DFT results

Sc4Sb2PS (space group Cmmm); DFT-PBEsol; formation energy: -1.28 eV/atom
IrCo2AgAl4 (space group R-3m); DFT-HSE06 (remark: doubtful: it includes the strain energy of another functional's geometry); formation energy: -0.39 eV/atom
TaMoNiAl (space group F-43m, #216); AM05 (remark: doubtful: it includes the strain energy of another functional's geometry); formation energy: -0.14 eV/atom
Sr2Ba3CaN2Sb2 (space group Fmmm, #69); vdW-DF2; formation energy: -0.98 eV/atom